DFT results

When the reaction PH3(g) → PH2* + H* (dissociative adsorption; PH2 goes to the Ga atom and H to the As atom) at two top atoms that surface each other across a trough (bare Ga and bare As) on clean GaAs(110) (1.35 nm² cell) is calculated with ωB97M-V//r2SCAN+rVV10 (remark: r2SCAN+rVV10 missed its lab check on barriers), the transition-state energy relative to the adsorbed state is 0.92 eV, the apparent barrier referenced to separated reactants is 0.14 eV and the reverse activation barrier Ea(rev) is 0.37 eV.

When phosphorus at an interstitial site in romarchite (SnO) is calculated with HSE06 + a hydrogenic model with r2SCAN's band mass (remark: an unsure finite-size correction; a lower state may be missing; this method missed its lab check), the (0/-) defect level above the top of the valence band is 0.11 eV and the (0/-) defect level below the bottom of the conduction band is 0.23 eV.

We ran ωB97M-V//r2SCAN+rVV10 on the etch reaction NiCl2(s) + Hdmae(g) → NiCl(dmae)(g) + HCl(g) (dmae = 2-dimethylaminoethoxide) of bulk NiCl2 (space group R-3m) (remark: only r2SCAN+rVV10 has a lab check's verdict) and found that its energy of the overall reaction per atom removed is 2.32 eV.

We ran LAK on r2SCAN geometries on a Ga atom (bonded to 4 O; 3.67 Å from the defect) at interstitial H (charge -1; as H on metal; nearest metals Zn at 1.6 Å, Zn at 1.7 Å, In at 3.2 Å, In at 3.4 Å and Zn at 3.4 Å) in amorphous InGaZnO4 of low density (5.53 g/cm³) (remark: such values missed their lab check; a learned potential made the glass; usually not the lowest form at this charge) and found that its ⁷¹Ga quadrupole coupling constant (C_Q) is -22.9 MHz.

When SiI3(ads) on Mo(111) is calculated with RPBE//rev-vdW-DF2 (remark: the same calculation in rev-vdW-DF2 missed its lab check; some starts fell apart, so it may be short-lived), the formation energy referenced to gas-phase HI, SiH4 and H2 is -4.13 eV.

When Sm-doped m-HfO2 (P21/c), 18.8 cat% Sm, with 4.69% compensating O vacancies (unstressed, disorder represented by a single Hf26Sm6O61 quasirandom cell) is calculated with HSE06 (remark: not checked against measurements; 4f levels left out), the theoretical band gap (counting any defect levels) is 5.41 eV.

When the etch reaction ZnO(s) + 2 H(Me2amd)(g) → Zn(Me2amd)2(g) + H2O(g) (Me2amd = N,N'-dimethylacetamidinate) of bulk ZnO (space group P63mc) is calculated with r2SCAN+rVV10, the energy of the overall reaction per atom removed is 1.37 eV.

When a C atom (bonded to 3 H and N; one of 8 alike) of intact adsorbed Hf(NMe2)4 on bare W(110) (coverage 0.88 per nm²) is calculated with PBEsol ΔSCF on r2SCAN+rVV10 geometries (remark: its lab check passed, but had no case like this; at best metastable, as a reacted form is lower; the hole is probably overscreened in this small cell; a charge-transfer final state, so the main line may lie higher), the C 1s binding energy (referenced to the Fermi level, calibrated to one measured line) is 286.38 eV.

When an intermediate species in the vapor-phase ligand exchange of RhCl(PF3)2 with Al(CH3)3 producing Rh(CH3)(PF3)2 and Al(CH3)2Cl (singlet state, after bond formation but before bond cleavage) is calculated with ωB97X-D3(BJ), the d(Al–Cl) for the bond formed by the reaction is 2.28 Å and the Al-Cl MBO (bond formed on reaction) is 0.61.

We ran HSE06-D3//r2SCAN+rVV10 on HfI4 on unpassivated Cu2O(111) (molecularly adsorbed at 0.81 per nm²) (remark: not checked against measurements; partly dissociated, with a bond stretched by over 18%; the surface is metastable, as it has a lower form; at best metastable, as a reacted form is lower in r2SCAN+rVV10; a bond of the surface opens) and found that its ΔE_ads (negative means binding) is -5.56 eV.

We ran HSE06 on O on N's site in a stack of monoclinic ZrO2(010) between TiN(001) electrodes with 5.5 more O per nm² (at interface 1, in the electrode monolayer next to the oxide, with 5 Ti–defect bonds, 9.2×10¹³ cm⁻²) (remark: one site in one model) and found that its QTAIM atomic charge of O is -1.39 e.

When the reaction AlCl3(g) + H* → AlCl2* + HCl(g) (exchange with a surface group; the molecule's Cl atom bonds to the surface group's H atom, and the rest of the molecule stays on the surface) at a surface Al atom on H-covered AlN(0001) surface (three-quarters of the surface atoms H-terminated, A = 1.00 nm² per cell) is calculated with transition-state theory on rev-vdW-DF2//r2SCAN+rVV10 (remark: not checked against measurements; a higher saddle may lie on the way; a lower path may exist; the barrier may be largely the molecule's release from another site), the log rate (base 10, s⁻¹ per free site) with the gas at 1 Torr as the initial state, at 1100 °C is 1.8, the log rate (base 10, s⁻¹ per free site) with the gas at 1 Torr as the initial state, at 1350 °C is 1.8, the log rate (base 10, s⁻¹ per free site) with the gas at 1 Torr as the initial state, at 1600 °C is 1.9, the log10(k/s⁻¹) from the adsorbed state at 1100 °C is 4.2, the log10(k/s⁻¹) from the adsorbed state at 1350 °C is 5.7 and the log10(k/s⁻¹) from the adsorbed state at 1600 °C is 6.8.

We ran r2SCAN + T-matrix and Boltzmann transport on a manganese atom occupying an aluminum lattice site in α-Al2O3 (space group R-3c, no. 167) (orientation-averaged, defect charge -1, spin moment 5 μB, concentration 1·10²⁰ cm⁻³, neglecting scattering by free electrons and holes) (remark: this method missed its lab check on dopants that give free carriers; the defect's scattering is probably a little low; leaves out scattering by the defect's spin or reorientation) and found that its phononic thermal conductivity kph at 200 K is 55.7 W m⁻¹ K⁻¹, its phononic thermal conductivity kph at 400 K is 23.3 W m⁻¹ K⁻¹ and its phononic thermal conductivity kph at 600 K is 15.5 W m⁻¹ K⁻¹.

We ran LAK on r2SCAN geometries on a Zn atom (bonded to 4 O; 3.20 Å from the defect) at an O vacancy (charge +2; the missing O was bonded to 3 In and 1 Zn; nearest metals Zn at 2.1 Å, In at 2.5 Å, In at 2.8 Å, In at 2.9 Å and Zn at 3.2 Å) in amorphous InGaZnO_x (In/Ga/Zn molar ratio 5/1/3) (remark: such values missed their lab check; a learned potential made the glass; includes a lasting rearrangement of the glass) and found that its C_Q(⁶⁷Zn) is -8.0 MHz.

We ran r2SCAN on a Zn atom (bonded to 4 O; 3.40 Å from the defect) at an O vacancy holding one H (charge +1; as H on metal; the missing O was bonded to 3 In; nearest metals In at 2.0 Å, In at 2.1 Å, In at 2.2 Å, In at 3.2 Å and Ga at 3.6 Å) in amorphous InGaZnO_x (In/Ga/Zn molar ratio 3/1/1) (remark: such values missed their lab check; a learned potential made the glass) and found that its C_Q(⁶⁷Zn) is 21.4 MHz and its ηQ is 0.43.

When a vacancy of O in monoclinic HfO2 (space group P21/c) (charge +2, on the O site with 3 Hf at 2.04 to 2.14 Å, atom: O with 4 Hf at 2.08 to 2.40 Å, 2.1 Å from the defect) is calculated with PBEsol ΔSCF on r2SCAN geometries (remark: such values missed their lab check), the oxygen 1s core-electron binding energy minus its value at the same site in the defect-free lattice is 0.82 eV and the O 1s core-level binding energy shift relative to the average over O sites in the perfect crystal is 1.06 eV.

We ran r2SCAN+rVV10//rev-vdW-DF2 on H loss from SiH3OC(CH3)(CHC(CH3)(O))* to give SiH2OC(CH3)(CHC(CH3)(O))* + H* on RhSi(011) (MnP-type, Si-terminated, axis convention b < a < c) (remark: not checked against measurements; a lower, chelated state may have been missed) and found that its ΔE of reaction with adsorbates at infinite separation is -1.79 eV.

When platinum cluster containing 2 atoms, supported on cobalt(0001) (lowest total energy among the structures sampled, no cluster-surface reaction) is calculated with RPBE (remark: the same calculation in r2SCAN+rVV10 missed its lab check), the per-atom dissociation energy of the supported cluster into isolated adatoms is 0.11 eV, the dissociation energy for loss of one atom as an isolated adatom is 0.21 eV, the excess energy per atom relative to the bulk metal is 0.33 eV and the average binding energy per atom of the supported cluster, free-atom reference (positive = bound) is 4.50 eV.

When tetragonal Sn3Mg5K2 (space group I4/mmm, no. 139) (structure optimized with r2SCAN) is calculated with r2SCAN with spin–orbit coupling + Boltzmann transport with a constant mean free path (remark: the same calculation in r2SCAN missed its lab check; a component's sign depends on the scattering that is assumed; so anisotropic that a polycrystal's value can lie far from the mean), the ordinary low-field Hall coefficient RH for B ∥ a at 295 K (negative for electrons) is 40.2 ×10⁻¹⁰ m³/C, the 295 K low-field ordinary Hall coefficient (B along c, electrons negative, holes positive) is 44.3 ×10⁻¹⁰ m³/C and the ordinary RH at 295 K (low-field limit, directional average, negative if electron-like) is 41.5 ×10⁻¹⁰ m³/C.

When the reaction O-Hf(C5H5)(NMe2)2* + NH3 → O-Hf(C5H5)(NH2)(NMe2)* + HNMe2 (co-reactant's ligand exchange; following O-H* + HfCp(NMe2)3 → O-Hf(C5H5)(NMe2)2* + HNMe2; the grafted Hf is bonded to one O of the surface) on α-cristobalite SiO2(101) with 4.9 single silanols per nm² (1.63 nm² cell) is calculated with ωB97M-V//r2SCAN+rVV10 (remark: r2SCAN+rVV10 missed its lab check on barriers; a higher saddle may lie on the way; a lower path may exist; other bonds change too), the energy barrier of the reverse surface reaction, from adsorbed products is 0.95 eV.

When gaseous AlBr3(NCMe) (name: (acetonitrile)tribromoaluminium) is calculated with ωB97M-V without VV10//ωB97X-D3(BJ), the dipole moment is 9.89 D.

When a Cl atom (in Cl4Mo; bonded to Mo; one of 2 alike) of the adsorbed product of the step MoCl5 → MoCl4* + Cl* on clean Al(111) (surface concentration Γ = 0.91 nm⁻²) is calculated with PBEsol ΔSCF on r2SCAN+rVV10 geometries (remark: not checked against measurements; the product may have lower forms), the Cl 2p3/2 binding energy plus the adsorbate-free surface's work function minus the 2p3/2 binding energy of Cl bonded to H in gaseous HCl is -5.11 eV.

When the gas-phase reaction Ru(C2H5)Cp(CO)2 + cyclo[OSiH2OSiH2] → Ru(OSiH2OSiH2CH2CH3)Cp(CO)2 (second reactant: a molecular model of a siloxane ring of two Si; surface modeled: silica) is calculated with PBE0-D3(BJ)//ωB97X-D3(BJ) (remark: not checked against measurements), the reaction enthalpy ΔHr (298 K) is -31.7 kJ/mol.

We ran LC-ωPBE-D3(BJ)/SMD//B3LYP-D4 on the aqueous reaction NH2OH + Si(OH)3(N(SiH3)2) → Si(OH)3(ONH2) + SiH3(NHSiH3) (undissociated molecules at 1 mol/L in pure water, no explicit solvent) (remark: checked against only a few measurements) and found that its free energy of reaction ΔGr (T = 25 °C) is -18.5 kJ/mol.

When ZnO (P63mc) with Mg on 6.25% of the Zn sites (2.6×10²¹ cm⁻³) (periodic array of neutral dopants, at the undoped r2SCAN lattice, no spin-orbit coupling) is calculated with LAK on r2SCAN geometries (remark: not checked against measurements), the theoretical undoped host band gap is 1.464 eV and the theoretical Eg between filled and empty bands (doped supercell, sampled k-points) is 1.598 eV.

When an O atom (bonded to 3 In and 1 Zn at 2.11 to 2.30 Å) in amorphous In-Zn mixed oxide with a molar In-to-Zn ratio of 1:1 (melt-quench model no. 2, without defects) is calculated with LAK on r2SCAN geometries (remark: such values missed their lab check; a learned potential made the glass), the ¹⁷O C_Q is 2.43 MHz.

We ran r2SCAN on r2SCAN+rVV10 geometries on a polar o-phase (Pca21) HfO2 (001) film with 6 layers of metal ions and vacuum on both sides (polar c axis, 1×2 cell, 2 OH⁻ on the P+ face, 2 H⁺ on the P− face and 1 Si_Hf per 52 Å², Si in the P+ surface cation layer) (remark: the same calculation in r2SCAN+rVV10 missed its lab check) and found that its segregation energy E_seg with respect to the middle of the film (negative values favor segregation) is -1.305 eV per Si.

We ran HSE06-D3(BJ)//r2SCAN+rVV10 with a ωB97M-V cluster correction on the etch step (*Si)(*SiH)2SiF + HF(g) + H2O(g) → (*SiH)2SiF2 + *SiH + H2O(g) (HF breaking the Si-Si back bond, with H2O as the proton's relay) on Si(110) with a single hydrogen atom chemisorbed on each first-layer silicon atom (periodic slab with a lateral area of 1.25 nm²) (remark: not checked against measurements) and found that its ΔE_ads of the co-adsorbed reactant pair (negative if favorable) is -0.74 eV, its net energy change from isolated reactants to isolated products is -1.02 eV, its energy of reaction from infinitely separated reactants to surface-bound products prior to desorption is -1.21 eV and its desorption energy of the gas-phase product is 0.20 eV.

When OH adsorbed on β-Si3N4(0001) with 6.0 OH and 6.0 NH per nm² (molecularly adsorbed at 0.67 per nm²) is calculated with r2SCAN+rVV10 (remark: a self-trapped state could be lower; the gap nearly closes, so it's sensitive to the cell and method; the surface is metastable, as it has a lower form; at best metastable, as a reacted form is lower in r2SCAN+rVV10), the q_ads (Bader, net) is -0.68 e, the vacuum-level change caused by the adsorbate is 0.16 eV and the adsorbate magnetic moment, Hirshfeld spin analysis, magnitude is 0.00 Bohr magnetons.

We ran ωB97M-V/SMD//B3LYP-D4 with no outer waters on the aqueous conversion of [Sc(SO4)(H2O)5]⁺ (pentagonal bipyramidal, singlet, ligand bound by 2 sulfuryl O) to [Sc(SO4)(H2O)6]⁺ (capped trigonal prismatic, singlet, ligand bound by 1 sulfuryl O) (balanced by liquid water; ligand, in any protonation state: sulfate) (remark: not checked against measurements) and found that its standard Gibbs energy difference (products − reactants) at 25 °C is 16.1 kJ/mol.

We ran RPBE on r2SCAN geometries on ruthenium diffusion by exchange with a vacancy in trigonal Nb2N (space group P-31m, no. 162) (replacing niobium, with a niobium-site vacancy as its partner) (remark: not checked against measurements; a structure wasn't relaxed in its final electronic state; activation energies built on it missed their lab check) and found that its migration barrier within the (001) plane is 2.83 eV, its upper bound on the migration barrier for three-dimensional diffusion is 3.32 eV and its energy of the highest solute–vacancy exchange transition state above the lowest-energy solute–vacancy pair is 2.83 eV.

We ran HSE06 ΔSCF on an Al atom (bonded to 4 O at 1.70 to 1.93 Å; 2.6 Å from the defect's centre; 3.0 Å into the amorphous Al2O3 from the interface) at an O vacancy (charge +2; 0.6 Å into the amorphous Al2O3 from the interface) in a stack of amorphous SiO2 with an amorphous Al2O3 overlayer (remark: atoms' shifts narrowly missed their lab check; one small model of the interface; the frozen core made Al's shifts 12% off in test molecules) and found that its EB(Al 2p, with defect) − EB(Al 2p, same atom without defect) is 2.07 eV.